First-principles data

Crystal & System & Theory & Remark & Result \\
\hline
HfO2 in the tetragonal P42/nmc structure with Sc replacing 6.25% of the cations, charge-balanced by vacancies on 1.56% of the O sites & coherent with the (111) plane of the polar phase at -1% biaxial strain, in its own most stable orientation, one SQS supercell (Hf30Sc2O63) & HSE06 on r2SCAN+rVV10 geometries & not checked against measurements; the tetragonal cell is distorted, and is tetragonal only on average & highest occupied level relative to that of the polar Pca2_1 film, aligned at the anions -0.07 eV; E_CBM − E_CBM(polar Pca21 film), aligned at the anions 0.75 eV \\
SiH3SiH2SiH2 adsorbed on Ni/Si-terminated NiSi(111) precovered with 0.6 iPr-dad per nm² & 1.54 nm² cell, iPr-dad: 1,4-diisopropyl-1,4-diazabutadiene & optB88-vdW//rev-vdW-DF2 & the same calculation in rev-vdW-DF2 missed its lab check on clean surfaces & formation energy w.r.t. SiH4(g) + H2(g) -1.13 eV \\
wurtzite GaN & complex of a Li interstitial defect and Ga-site Li, charge 0, spin 1/2, about Cs symmetry, nucleus: Li with 3 N at 1.96 to 2.05 Å, 1 Li at 2.03 Å and 4 Ga at 2.43 to 2.62 Å, part of the defect, 1.96 Å from the atom with the most spin & DD-PBE0 on HSE06 geometries & - & ⁷Li Fermi contact coupling A_iso 8.65 MHz; ⁷Li dipolar hyperfine coupling T (A∥ = a_iso + 2T) 3.89 MHz; e²qQ/h for ⁷Li -0.26 MHz; site spin magnetisation (Voronoi-cell integration) 0.026 electrons \\
α-cristobalite SiO2(101) with 4.9 single silanols per nm² & band of the symmetric Mo-Cl stretch of Cl bonded to Mo (one mode per cell) at the reacting site before the step O-MoCl4* + N2H4 → O-MoCl3(NHNH2)* + HCl (earlier: MoCl5 binds at O-H and loses Cl as HCl), 1.6 nm² cell & PBEsol & not checked against measurements & IR intensity per cell from the dynamic dipole normal to the surface 22 km/mol \\
amorphous indium gallium zinc oxide with an atomic ratio of In:Ga:Zn = 2:3:1 & O atom (neighbours Ga at 1.85 Å (which has 4 O), In at 2.09 Å (5 O), In at 2.14 Å (4 O); 2.57 Å from the defect) at an O vacancy (charge +2; the missing O was bonded to 3 In; nearest metals In at 2.2 Å, In at 2.4 Å, In at 2.7 Å, Ga at 2.8 Å and Zn at 3.3 Å) & LAK on r2SCAN geometries & such values missed their lab check; a learned potential made the glass & ¹⁷O quadrupolar coupling constant C_Q 5.85 MHz; EFG tensor asymmetry 0.46 \\
near-interface hydrogen interstitial in SiO2/4H-SiC(1-100) & in a-SiO2, 5.6 Å from interface 2, nearest neighbours 1 O (q = +1) and 1 O (q = -1), EF at the top of the 4H-SiC valence band, vs. H2 molecules & r2SCAN & one site in one model; the H stays a proton, with its electrons on the stack's own atoms; not checked against measurements & ΔEf, charge state 0 2.09 eV \\
tetragonal polymorph of Hf0.5Zr0.5O2 (P42/nmc) with 6.25% of its cation sites taken by Ga and 6.25% by P & zero stress, one Hf14Zr14Ga2P2O64 special quasirandom structure (SQS) & r2SCAN & the same calculation in r2SCAN+rVV10 missed its lab check; the tetragonal cell is distorted, and is tetragonal only on average & mean static dielectric constant at fixed strain 29.0; lowest principal static dielectric constant at constant strain 20.2; middle eigenvalue of the static dielectric tensor at fixed strain 31.2; ε_max^S (static, largest principal value) 35.7 \\
hydroxylated m-HfO2(-111) with 2.3 terminal OH, 2.3 bridging OH and 2.3 H2O per nm² & C atom (bonded to 3 H and N; one of 4 alike) of intact adsorbed Hf(NEtMe)4, coverage = 0.76/nm2 & r2SCAN+rVV10 & at best metastable, as a reacted form is lower; a bond of the surface opens & minimum C–H bond length 1.09 angstrom; longest C–H bond 1.10 angstrom; r(C-N) 1.45 angstrom; Δz above the uppermost heavy atom of the adsorbate-free surface 1.3 angstrom \\